Computed values

Compound, Case, Functional, Remark, Molecular adsorption energy (negative if bound) [eV]
amorphous HfO2 film surface with an areal OH density of 6.7/nm², "tetrakis(dimethylamido)hafnium adsorbed on a full inhibitor layer of trimethoxy(phenyl)silane (bound by SiPh(OMe)3 + H* → SiC8H11O2* + CH4O; 2.5 per nm²), less one molecule per cell,, slab cell with a surface area of 1.19 nm²", HSE06-D3(BJ)//r2SCAN+rVV10, not checked against measurements; one patch of a glass that a learned potential made; the reference layer relaxed to a lower form, -1.05